Computed values

When orthorhombic CsRbPdS2 (space group #44) is calculated with DFT-HSE06, the a is 3.679 Å, the lattice parameter b is 7.505 Å, the c is 10.19 Å, the D_calc is 4.591 g/cm3, the avg. NN distance rNN is 2.822 Å and the average distance from Rb to its 17 nearest neighbors is 3.843 Å.

We ran DFT-PBEsol on ScSnTe (space group P4/nmm) and found that its a is 4.052 Å, its c is 8.843 Å, its D_calc is 6.663 g/cm3, its avg. NN distance rNN is 2.952 Å, its minimum distance from Te to its nearest neighbors is 2.995 Å and its longest Te bond length in the first coordination shell is 3.069 Å.

As measured, LiZnP (F-43m) has a = 5.76 Å (filled zincblende). We ran DFT-r2SCAN on cubic LiZnP (space group #216) and found that its a is 5.703 Å, its D_calc is 3.700 g/cm3, its avg. NN distance rNN is 2.469 Å, its minimum distance from Li to its nearest neighbors is 2.469 Å and its longest Li bond length in the first coordination shell is 2.469 Å.

When AsSeCl (space group P3m1) (+3% biaxial strain in the (0001) plane) is calculated with HSE06+D3, the a is 3.806 Å, the c is 6.030 Å, the D_calc is 4.156 g/cm3, the avg. NN distance rNN is 2.639 Å, the minimum distance from Se to its nearest neighbors is 2.601 Å and the longest Se bond length in the first coordination shell is 2.601 Å.

We ran DFT-r2SCAN on tetragonal GaAl2N3 (space group #139) (-0.8% biaxial strain in the (001) plane) and found that its a is 2.877 Å, its c is 12.41 Å, its D_calc is 5.357 g/cm3, its avg. NN distance rNN is 2.023 Å, its minimum distance from Al to its nearest neighbors is 2.017 Å and its longest Al bond length in the first coordination shell is 2.083 Å.

Measurements on N2 (solid) at ambient pressure find a density of 1.026 g/cm³ (solid nitrogen, cryogenic). When orthorhombic N (space group #71) (at 6 GPa) is calculated with r²SCAN+D3(BJ), the a is 3.067 Å, the lattice parameter b is 4.120 Å, the D_calc is 1.757 g/cm3, the avg. NN distance rNN is 1.105 Å, the minimum distance from N to its nearest neighbors is 1.105 Å and the longest N bond length in the first coordination shell is 1.105 Å.

When trigonal WAlC2 (space group #156) is calculated with DFT-r2SCAN, the a is 3.307 Å, the c is 5.322 Å, the D_calc is 7.739 g/cm3 and the avg. NN distance rNN is 1.974 Å.

When orthorhombic K2AuBr2Cl2 (space group #65) (-1% biaxial strain in the (001) plane) is calculated with DFT-r2SCAN, the a is 9.759 Å, the lattice parameter b is 10.67 Å, the c is 4.189 Å, the D_calc is 3.850 g/cm3, the avg. NN distance rNN is 2.699 Å and the minimum distance from K to its nearest neighbors is 3.225 Å.

Measurements on Ca3NSb (Pm-3m) find a = 4.854 Å (cubic antiperovskite). When cubic antiperovskite Ca3NSb is calculated with DFT-PBEsol, the a is 4.801 Å, the D_calc is 3.841 g/cm3, the avg. NN distance rNN is 2.600 Å, the minimum distance from Ca to its nearest neighbors is 2.401 Å and the longest Ca bond length in the first coordination shell is 2.401 Å.

When MgCd3SeTe3 (space group Amm2) is calculated with DFT-HSE06, the a is 4.558 Å, the lattice parameter b is 9.100 Å, the c is 12.84 Å, the D_calc is 5.137 g/cm3, the avg. NN distance rNN is 2.732 Å and the average distance from Te to its 4 nearest neighbors is 2.813 Å.

When cubic Mg6HfO8 (space group #225) is calculated with DFT-r2SCAN, the a is 8.563 Å, the D_calc is 4.785 g/cm3, the avg. NN distance rNN is 2.098 Å and the average distance from Mg to its 6 nearest neighbors is 2.142 Å.

We ran r²SCAN+D3(BJ) on triclinic GaSH (space group #1) and found that its a is 3.575 Å, its lattice parameter b is 3.575 Å, its c is 10.18 Å, its D_calc is 3.028 g/cm3, its avg. NN distance rNN is 1.798 Å and its average distance from S to its 3 nearest neighbors is 2.326 Å.

When tetragonal TiNi3Zn2 (space group #123) is calculated with DFT-r2SCAN, the a is 2.771 Å, the c is 9.473 Å, the D_calc is 8.101 g/cm3 and the avg. NN distance rNN is 2.501 Å.

When trigonal Pb2SnSe2Te (space group #156) is calculated with DFT-HSE06, the a is 4.407 Å, the c is 10.80 Å, the D_calc is 7.485 g/cm3 and the avg. NN distance rNN is 3.075 Å.

We ran DFT-r2SCAN on orthorhombic Mg2AuIn (space group #65) and found that its a is 6.214 Å, its lattice parameter b is 7.405 Å, its c is 3.431 Å, its D_calc is 7.583 g/cm3 and its avg. NN distance rNN is 2.963 Å.

When rhombohedral PdPbF6 (space group #148) (+2% biaxial strain in the (0001) plane) is calculated with DFT-r2SCAN (remark: doubtful: two programs disagree under PBEsol), the a is 5.415 Å.